DFT results

Compound & System & Functional & Remark & Result \\
\hline
Ir(cod)Cp adsorbed on Ir(111) precovered with 7.4 O per nm² & 1.61 nm² cell, cod: 1,5-cyclooctadiene & RPBE//rev-vdW-DF2 & the same calculation in rev-vdW-DF2 missed its lab check on clean surfaces & formation energy (against Ir(cod)Cp(g)) 0.21 eV; change in adsorption energy relative to the clean surface (positive = weaker binding) -0.29 eV \\
nitrogen substituting for oxygen near the interface of amorphous Al₂O₃ on amorphous InGa₃Zn₂O₈ & 5.2 Å into the amorphous Al2O3 from interface 1, at a site bonded to 4 Al, Fermi level at the VBM of amorphous InGa3Zn2O8, against N2 molecules and O2 molecules & HSE06 & one site in one model; includes a wider rearrangement of the stack; not checked against measurements & E^f (q = +3) -0.10 eV; E^f (q = +2) 1.78 eV \\
adsorbed NH₂NH on Rh(100) & - & optB88-vdW//rev-vdW-DF2 & the same calculation in rev-vdW-DF2 missed its lab check & E_f (vs. NH₃(g), H₂(g)) 0.35 eV \\
atomic H on Si-precovered Ru(101̄5) (17.7 Si/nm²) & surface cell area 1.35 nm² & RPBE//rev-vdW-DF2 & the same calculation in rev-vdW-DF2 missed its lab check on clean surfaces; the surface itself rearranges; the layer rearranges into a lower form than its reference; the layer is metastable & formation energy relative to H₂(g) -0.67 eV; change in adsorption energy relative to the clean surface (positive = weaker binding) -0.15 eV \\
SiH₂CH₃ adsorbed on the PF₃-precovered Si-terminated CoSi₂(111) surface (1.8 PF₃/nm²) & surface cell area 1.12 nm² & RPBE//rev-vdW-DF2 & the same calculation in rev-vdW-DF2 missed its lab check on clean surfaces & formation energy relative to CH₄(g), SiH₄(g) and H₂(g) 0.06 eV; change in adsorption energy relative to the clean surface (positive = weaker binding) 0.05 eV \\